DFT results

r2SCAN+rVV10 gives Sc6AsPS4 (space group C2/m) a theoretical band gap Eg of 0.0 eV.